ωB97M-V/SMD//B3LYP-D4 predicts that hydrolysis of the In–P bond in the InP cluster model In(OH)2(H2O)-PH2 by H2O in aqueous solution (hydrolyzed in pure water, 4 more waters included explicitly) (remark: this method missed its lab check; includes the metal's uptake of water; the metal may hold too few waters) has an electronic energy of the intermediate relative to the separated reactants (with the bond whole and no new group other than water on the metal) of -34.7 kJ/mol and a TS2 electronic energy (In-P bond breaks, vs. free reactants) of -34.5 kJ/mol.

ωB97M-V/SMD//B3LYP-D4 predicts that the aqueous Ti(OH)3-OTi(OH)3 + NH3 reaction (Ti–O cleavage, TiO2 cluster model) (3 additional explicit water molecules, 1 M etchant, pathway in which the metal first binds the incoming group) (remark: this method missed its lab check; includes the metal's uptake of water; the metal may hold too few waters; forms with a further bridge, which can be much lower, were left out) has an electronic energy change from separated reactants to the intermediate in which the metal has gained a ligand other than water and the bond is still intact of -97.3 kJ/mol and a TS2 electronic energy (Ti-O bond breaks, vs. free reactants) of -61.9 kJ/mol.